{"formula": "YMoN3 (yttrium molybdenum nitride)", "sg": "C2/c", "xc": "DFT-r2SCAN", "electron effective mass for density of states calculations [m₀]": 2.8, "effective density of states for electrons at T = 300 K [per cm³]": 1.2e+20, "E_CB2 − E_CB1 [eV]": 0.00, "effective mass of holes [m₀]": 1.1, "effective hole mass for density of states calculations [m₀]": 1.4, "effective valence band density of states (300 K) [per cm³]": 4.2e+19}
{"formula": "Mg2SBr2", "sg": "P-3m1", "xc": "r2SCAN+rVV10", "electron effective mass for density of states calculations [m₀]": 1.1, "effective density of states for electrons at T = 300 K [per cm³]": 2.9e+19, "E_CB2 − E_CB1 [eV]": 1.37, "effective mass of holes [m₀]": 2.0, "effective hole mass for density of states calculations [m₀]": 4.6, "effective valence band density of states (300 K) [per cm³]": 2.5e+20}
{"formula": "CsGdMo2O8", "sg": "P2/c", "xc": "DFT-r2SCAN", "electron effective mass for density of states calculations [m₀]": 3.7, "effective density of states for electrons at T = 300 K [per cm³]": 1.8e+20, "energy distance to the next-lowest conduction band with the same spin orientation [eV]": 0.09, "effective mass of holes [m₀]": 4.0, "effective hole mass for density of states calculations [m₀]": 6.2, "effective valence band density of states (300 K) [per cm³]": 3.9e+20}
{"formula": "LaAuS2 (lanthanum gold sulfide)", "sg": "Pnnm", "xc": "r2SCAN+rVV10", "electron effective mass for density of states calculations [m₀]": 0.75, "effective density of states for electrons at T = 300 K [per cm³]": 1.6e+19, "E_CB2 − E_CB1 [eV]": 0.00, "effective mass of holes [m₀]": 0.85, "effective hole mass for density of states calculations [m₀]": 2.7, "effective valence band density of states (300 K) [per cm³]": 1.1e+20}
{"formula": "Tl3Nd2ErSe6 (thallium neodymium erbium selenide)", "sg": "C2/m", "xc": "r2SCAN+rVV10", "electron effective mass for density of states calculations [m₀]": 3.2, "effective density of states for electrons at T = 300 K [per cm³]": 1.5e+20, "E_CB2 − E_CB1 [eV]": 0.18, "effective mass of holes [m₀]": 0.28, "effective hole mass for density of states calculations [m₀]": 0.30, "effective valence band density of states (300 K) [per cm³]": 4.1e+18}
{"formula": "K3La3USe8", "sg": "R-3m", "xc": "r2SCAN+rVV10", "electron effective mass for density of states calculations [m₀]": 9.7, "effective density of states for electrons at T = 300 K [per cm³]": 7.6e+20, "energy distance to the next-lowest conduction band with the same spin orientation [eV]": 0.06, "effective mass of holes [m₀]": 19, "effective hole mass for density of states calculations [m₀]": 9.9, "effective valence band density of states (300 K) [per cm³]": 7.8e+20}
{"formula": "SrCoP2O7", "sg": "P21/c", "xc": "r2SCAN+U", "electron effective mass for density of states calculations [m₀]": 24, "effective density of states for electrons at T = 300 K [per cm³]": 2.9e+21, "energy distance to the next-lowest conduction band with the same spin orientation [eV]": 0.00, "effective mass of holes [m₀]": 25, "effective hole mass for density of states calculations [m₀]": 12, "effective valence band density of states (300 K) [per cm³]": 1.1e+21}
{"formula": "TlIn3S5 (thallium indium sulfide)", "sg": "C2/m", "xc": "DFT-r2SCAN", "electron effective mass for density of states calculations [m₀]": 1.2, "effective density of states for electrons at T = 300 K [per cm³]": 3.1e+19, "E_CB2 − E_CB1 [eV]": 0.37, "effective mass of holes [m₀]": 1.5, "effective hole mass for density of states calculations [m₀]": 3.5, "effective valence band density of states (300 K) [per cm³]": 1.6e+20}
{"formula": "La4Se7S", "sg": "P1", "xc": "r2SCAN+rVV10", "electron effective mass for density of states calculations [m₀]": 0.42, "effective density of states for electrons at T = 300 K [per cm³]": 6.9e+18, "E_CB2 − E_CB1 [eV]": 0.83, "effective mass of holes [m₀]": 0.24, "effective hole mass for density of states calculations [m₀]": 1.4, "effective valence band density of states (300 K) [per cm³]": 4e+19}
{"formula": "LiTlCaO3 (lithium thallium calcium oxide)", "sg": "P21/m", "xc": "DFT-r2SCAN", "electron effective mass for density of states calculations [m₀]": 0.36, "effective density of states for electrons at T = 300 K [per cm³]": 5.4e+18, "E_CB2 − E_CB1 [eV]": 1.80, "effective mass of holes [m₀]": 2.2, "effective hole mass for density of states calculations [m₀]": 2.9, "effective valence band density of states (300 K) [per cm³]": 1.2e+20}
{"formula": "Cs2CdFe(CN)6", "sg": "Fm-3m", "xc": "DFT-r2SCAN", "electron effective mass for density of states calculations [m₀]": 9.8, "effective density of states for electrons at T = 300 K [per cm³]": 7.7e+20, "E_CB2 − E_CB1 [eV]": 0.00, "effective mass of holes [m₀]": 4.5, "effective hole mass for density of states calculations [m₀]": 15, "effective valence band density of states (300 K) [per cm³]": 1.4e+21}
{"formula": "Ca2(HF)2(AsF6)(HF2)2F", "sg": "P4322", "xc": "DFT-r2SCAN", "electron effective mass for density of states calculations [m₀]": 1.3, "effective density of states for electrons at T = 300 K [per cm³]": 3.9e+19, "E_CB2 − E_CB1 [eV]": 0.00, "effective mass of holes [m₀]": 26, "effective hole mass for density of states calculations [m₀]": 15, "effective valence band density of states (300 K) [per cm³]": 1.4e+21}